Calculated properties

compound  method  remark  activation barrier with respect to the separately adsorbed reactants [eV]
elementary step RuCl4* + H* → RuCl3* + HCl* on Ru(0001)  optB88-vdW//rev-vdW-DF2  the same calculation in rev-vdW-DF2 missed its lab check; probably too high; only an estimate, as no saddle converged; the top lies below the separated reactants or products  1.73
reaction Mo(N(CH3)2)* + H* → Mo* + HN(CH3)2* on Mo(321)  optB88-vdW//rev-vdW-DF2  the same calculation in rev-vdW-DF2 missed its lab check; the saddle is only one stage's, and another may be higher; the barrier may be too low, as DFT didn't follow the whole path; DFT didn't follow the whole path  1.49